DFT results

Within DFT (r2SCAN), B19 NbPt (under uniaxial strain of +1.6% in the [001] direction) (remark: without LO-TO splitting) is found to have a highest Γ-point phonon frequency of 205 cm^-1. LuCoIn5 (space group #123) was studied in DFT (r2SCAN), where its phonon-induced electrical resistivity parallel to the basal plane at 300 K equals 12.11 μΩ-cm, its c-axis electron-phonon resistivity at 300 K equals 21.64 μΩ-cm, its λep equals 0.236 and its electron mean free path (EMFP) at 300 K equals 13.42 nm. MnSeF (space group P3m1) was studied in hybrid DFT (HSE06) (remark: doubtful: it includes the strain energy of another functional's geometry), where its E_form equals -1.49 eV atom⁻¹. Within DFT-LDA, bismuth oxyselenide (Bi2O2Se) (space group #139) (sheared by +2.4% between the [100] and [001] axes) is found to have a computed band gap of 0.34 eV. Within MACE-MPA-0 (machine-learned potential), Ta4CN3 (space group #10) is found to have a V/N of 10.8 Å3/atom. Within DFT (r2SCAN), Li2TlAlSe4 (space group #82) (-2% isotropic strain within the (001) plane) (remark: without LO-TO splitting) is found to have a highest Γ-point phonon frequency of 380 cm^-1. Within hybrid DFT (HSE06), ζ′-Au5Sn (under uniaxial strain of +0.75% in the [0001] direction) is found to have a mean density of states in a window of roughly ±0.2 eV centred on EF of 0.208 states/eV per atom, an energy relative to the unstrained structure of 0.321 meV/atom and a uniaxial normal stress (compression negative) of 0.820 GPa. Within vdW-DF-cx, Al2Se2Te (space group #109) (remark: doubtful) is found to have a harmonic average of the effective mass of holes over crystal directions of 1.695 m₀.